compound & case & functional & remark & intrinsic coercive field from the maximum slope of the switching path, forward [MV/cm] & theoretical intrinsic coercivity from the steepest slope of the polarization-reversal path, backward [MV/cm] \\
\hline
polar orthorhombic (Pca21) HfO2 with Mg on 3.12% of the cation sites and compensating vacancies on 1.56% of the O sites & (001) film at -1% biaxial strain, one quasi-random Hf31MgO63 cell, uniform polarization reversal with oxygen crossing the cation planes, through Pbcm & PBEsol & the same calculation in r2SCAN+rVV10 missed its lab check; real films switch at far lower fields & 19.6 & 19.7 \\
polar orthorhombic (Pca21) HfO2 with Ca on 3.12% of the cation sites and compensating vacancies on 1.56% of the O sites & (111) film at +2% biaxial strain, one quasi-random Hf31CaO63 cell, uniform polarization reversal through the tetragonal structure & r2SCAN+rVV10 & this method missed its lab check; the tetragonal structure is no minimum here, so the path may pass by others; real films switch at far lower fields & 12.1 & 9.1 \\
wurtzite Al0.75Sc0.25N with Ga on 16.7% of the cation sites & (0001) film at +1% biaxial strain, one quasi-random Al28Sc12Ga8N48 cell, uniform polarization reversal through the layered hexagonal structure & PBEsol & the same calculation in r2SCAN+rVV10 missed its lab check; real films switch at far lower fields & 21.9 & 21.5 \\
polar Pca2₁ phase of Hf0.5Zr0.5O2 with 6.25 cat.% Ce & zero stress, one Hf15Zr15Ce2O64 SQS supercell, coherent switching, oxygen moving across the cation planes, Pbcm pathway & PBEsol & the same calculation in r2SCAN+rVV10 missed its lab check; real films switch at far lower fields & 15.8 & 15.8 \\
polar orthorhombic HfO2 (space group 29) with cation-site Ba at 3.12% and compensating O vacancies on 1.56% of the O sublattice & (111) film, +1% biaxial strain, Hf31BaO63 SQS cell, homogeneous polarization switching via the tetragonal phase & LDA & the same calculation in r2SCAN+rVV10 missed its lab check; the tetragonal structure is distorted; real films switch at far lower fields & 19.3 & 9.2 \\
ZrO2 (polar orthorhombic, No. 29) doped with Y on 6.25% of cation sites and F on 3.12% of anion sites & stress-free, single Zr30Y2O62F2 special quasirandom structure, collective polarization reversal through the nonpolar tetragonal intermediate & LDA & the same calculation in r2SCAN+rVV10 missed its lab check; real films switch at far lower fields & 9.6 & 9.0 \\
polar orthorhombic Hf0.5Zr0.5O2 (space group 29) with cation-site La at 6.25% and compensating O vacancies on 1.56% of the O sublattice & (111)-oriented film at +2% epitaxial strain, biaxial, one Hf15Zr15La2O63 special quasirandom structure, uniform switching through the Pbcm phase, oxygen ions passing through the cation planes & r2SCAN & the same calculation in r2SCAN+rVV10 missed its lab check; real films switch at far lower fields & 17.7 & 16.5 \\
cadmium-doped wurtzite ZnO (41.7% of cation sites) & zero external stress, single Zn28Cd20O48 SQS cell, concerted ferroelectric switching via layered hexagonal geometry & r2SCAN & the same calculation in r2SCAN+rVV10 missed its lab check; real films switch at far lower fields & 13.5 & 13.7 \\
polar orthorhombic ZrO2 (space group 29) with cation-site Y at 6.25% and compensating O vacancies on 1.56% of the O sublattice & (001)-oriented film at +2% epitaxial strain, biaxial, one Zr30Y2O63 special quasirandom structure, uniform switching through the Pbcm phase, oxygen ions passing through the cation planes & LDA & the same calculation in r2SCAN+rVV10 missed its lab check; real films switch at far lower fields & 14.7 & 13.9 \\
polar orthorhombic ZrO2 whose cation sites are 6.25% Gd and 3.12% Ti, with 1.56% of the O sites vacant to compensate & stress-free, single Zr29Gd2TiO63 special quasirandom structure, collective polarization reversal through the nonpolar tetragonal intermediate & LDA & the same calculation in r2SCAN+rVV10 missed its lab check; real films switch at far lower fields & 8.9 & 8.6 \\
scandium-doped wurtzite AlN (25% of cation sites) & (0001) film, +2% biaxial strain, Al36Sc12N48 SQS cell, homogeneous polarization switching via the h-BN-like structure & r2SCAN+rVV10 & this method missed its lab check; real films switch at far lower fields & 18.0 & 17.5 \\
wurtzite Al0.67Sc0.33N with Be on 4.17% of the cation sites and O on 4.17% of the anion sites & stress-free, one quasi-random Al30Sc16Be2N46O2 cell, uniform polarization reversal through the layered hexagonal structure & r2SCAN & the same calculation in r2SCAN+rVV10 missed its lab check; real films switch at far lower fields & 13.3 & 14.3 \\
polar orthorhombic (Pca21) HfO2 with La on 12.5% of the cation sites, Ti on 6.25% of the cation sites and compensating vacancies on 3.12% of the O sites & stress-free, one quasi-random Hf26La4Ti2O62 cell, uniform polarization reversal with the polar and spacer layers swapping roles & LDA & the same calculation in r2SCAN+rVV10 missed its lab check; the polar phase is strongly distorted; probably an upper bound; real films switch at far lower fields & 7.7 & 3.2 \\
polar orthorhombic (Pca21) HfO2 with Dy on 6.25% of the cation sites and compensating vacancies on 1.56% of the O sites & stress-free, one quasi-random Hf30Dy2O63 cell, uniform polarization reversal through the tetragonal structure & r2SCAN+rVV10 & this method missed its lab check; the tetragonal structure is distorted; real films switch at far lower fields & 16.5 & 12.6 \\
wurtzite-type GaN with scandium on 25% of the cation sites, segregated to every second (0001) plane & stress-free Ga36Sc12N48 supercell, coherent polarization reversal via the layered hexagonal structure & r2SCAN & the same calculation in r2SCAN+rVV10 missed its lab check; real films switch at far lower fields & 31.4 & 31.3 \\
polar orthorhombic HfO2 (space group 29) with cation-site Al at 6.25% and compensating O vacancies on 1.56% of the O sublattice & (111)-oriented film at 0% epitaxial strain, biaxial, one Hf30Al2O63 special quasirandom structure, uniform switching through the Pbcm phase, oxygen ions passing through the cation planes & LDA & the same calculation in r2SCAN+rVV10 missed its lab check; real films switch at far lower fields & 19.8 & 18.5 \\
(Mg, Nb)-codoped w-GaN with Mg on 25% and Nb on 12.5% of cation sites & zero external stress, single Ga30Mg12Nb6N48 SQS cell, concerted ferroelectric switching via layered hexagonal geometry & r2SCAN+rVV10 & this method missed its lab check; real films switch at far lower fields & 22.0 & 21.1 \\
layered La-doped Pca2₁ ZrO2, La on 6.25% of cation sites filling adjacent cation planes ⊥ b in turn, with compensating vacancies on 1.56% of O sites & tetragonal-phase-mediated homogeneous ferroelectric switching, Zr30La2O63 supercell, zero external stress & r2SCAN & the same calculation in r2SCAN+rVV10 missed its lab check; real films switch at far lower fields & 15.9 & 9.2 \\
wurtzite GaN with B on 12.5% of the cation sites & stress-free, one quasi-random Ga42B6N48 cell, uniform polarization reversal through the layered hexagonal structure & LDA & the same calculation in r2SCAN+rVV10 missed its lab check; real films switch at far lower fields & 39.0 & 38.9 \\
polar orthorhombic ZrO2 (space group 29) with cation-site Gd at 6.25% and compensating O vacancies on 1.56% of the O sublattice & (111) film, +2% biaxial strain, Zr30Gd2O63 SQS cell, homogeneous polarization switching via the tetragonal phase & r2SCAN+rVV10 & this method missed its lab check; the tetragonal structure is distorted; real films switch at far lower fields & 7.7 & 6.5 \\
wurtzite GaN with Gd on 16.7% of the cation sites & (0001) film at +1% biaxial strain, one quasi-random Ga40Gd8N48 cell, uniform polarization reversal through the layered hexagonal structure & r2SCAN+rVV10 & this method missed its lab check; real films switch at far lower fields & 34.9 & 35.0 \\
silicon-doped wurtzite AlN (6.25% of the cation sites) with 2.08% compensating cation vacancies & zero external stress, single Al44Si3N48 SQS cell, concerted ferroelectric switching via layered hexagonal geometry & PBEsol & the same calculation in r2SCAN+rVV10 missed its lab check; real films switch at far lower fields & 27.0 & 27.1 \\
polar orthorhombic (Pca21) ZrO2 with Ca on 6.25% of the cation sites and compensating vacancies on 3.12% of the O sites & stress-free, one quasi-random Zr30Ca2O62 cell, uniform polarization reversal with oxygen crossing the cation planes, through Pbcm & r2SCAN & the same calculation in r2SCAN+rVV10 missed its lab check; the polar phase is strongly distorted; real films switch at far lower fields & 15.6 & 19.6 \\
polar orthorhombic HfO2 whose cation sites are 6.25% Gd and 3.12% Ti, with 1.56% of the O sites vacant to compensate & at zero stress, one Hf29Gd2TiO63 SQS realization, spatially uniform switching, roles of polar and spacer layers exchanged & r2SCAN & the same calculation in r2SCAN+rVV10 missed its lab check; another path to the same state is lower; real films switch at far lower fields & 11.3 & 11.1 \\